DFT results

When Y8Cu7MgO20 [P1] is calculated with r²SCAN+U, the energy above the ground-state hull is 30 meV per atom and the mass density is 5.28 g/cm3.
We ran r²SCAN on CaMnCuAs₂ [I4̄m2, tetragonal] and found that its 3d orbital population per Mn atom (occupied states) is 5.6, its occupied Mn 3d band centre relative to E_F is -3.32 eV, its 3d orbital population per Cu atom (occupied states) is 9.7, its occupied Cu 3d band centre relative to E_F is -3.22 eV, its 4s orbital population per As atom (occupied states) is 1.8 and its occupied As 4s band centre relative to E_F is -11.36 eV.